OFR2 gives a Nb₂V₃Fe(101̄0) slab (No. 194) (12.9 Å film) a work function Φ of 4.2 eV.